First-principles data

## Hg2H3F3O2 (P21)
hybrid DFT (HSE06) results
calculated smallest valence-to-conduction band separation at the same k-point: 3.01 eV
calculated band gap including spin-orbit coupling: 2.91 eV

## Rb2SrCa6 (P-3m1)
r2SCAN+rVV10 results
remark: the magnetic order is undecided
net magnetization: 0.00 μ_B/atom